galena (PbS) [Fm-3m], F on S's site / r²SCAN+rVV10 / net atomic charge of F from Bader analysis, defect charge state +1: -0.82 e
F on N's site in a stack of monoclinic HfO2(010) between TiN(001) electrodes with 7.5 more O per nm², in the electrode's outer plane at interface 1, at a site bonded to 5 Ti, 9.4×10¹³ per cm² / HSE06 (remark: one site in one model) / Bader charge on F: -0.84 e